Computed values

| Compound | Symmetry | Case | Method | Remark | Result |
|---|---|---|---|---|---|
| β-trisilicon tetranitride | - | magnesium–hafnium defect pair (Mg_Si–Hf_Si), total spin moment of 1 μB in the -1 charge state and 0 μB in the -2 charge state | DD-r2SCAN | such barriers missed their lab check, and real ones can be far lower | nonradiative hole capture barrier in the Marcus approximation, charge state -2 before capture 0.42 eV |
| bixbyite indium sesquioxide | Ia-3, cubic | vacancy–magnesium defect pair (V_In–Mg_In), 6-fold O-coordinated In site (mean distance 2.18 Å) and 6-fold O-coordinated In site (mean distance 2.19 Å), total magnetic moment 3 μB for q = +1 and 2 μB for q = 0 | DD-r2SCAN | the same atoms are lower as another defect; the carrier changes its orbital on the way; such barriers missed their lab check, and real ones can be far lower | non-radiative electron-capture barrier by Marcus theory, starting from charge state +1 0.31 eV |